First-principles data

CaO (P63mc)
functional: r²SCAN
static dielectric constant: 6.7
expt.: CaO (NaCl type, Fm-3m): static permittivity 12